DFT results

| Formula | Space group | Method | Result |
|---|---|---|---|
| T′-Nd2CuO4 | I4/mmm | r2SCAN linear response | energy width of the spin-wave dispersion from a linear-response (LR) calculation 504 meV; θCW (linear response) -335 K; spin-wave speed c from linear-response exchange parameters 132.6 km s⁻¹; mean-field Néel temperature T_N from linear-response theory 334 K |
| SrSiAs2 | #122 | diffusion Monte Carlo on cohesion (with LDA's fixed nodes, against r2SCAN) | DMC correction to the cohesive energy -0.06 eV/atom |
| AuTaSbS5 | #2 | r2SCAN+rVV10 | V/N 23.4 Å^3/atom |
| Sr6BiFe(BO3)6 | R-3 | r2SCAN+U | crystal density 4.73 g/cc; energy above the convex hull of competing phases -12 meV/atom |
| BaRh2SiS6 | #1 | r2SCAN meta-GGA | crystal density 4.34 g/cc; energy above the convex hull of competing phases 54 meV/atom; atomization energy per atom 4.57 eV/atom |
| Sr5GeAs2 | #82 | r2SCAN meta-GGA | V/N 34.5 Å^3/atom |
| K2Na7Sb3(110) surface | #139 | r2SCAN meta-GGA | surface energy σ 0.44 J/m2 |
| KLaVWO6(10-10) surface | #148 | r2SCAN meta-GGA | work function 2.91 eV |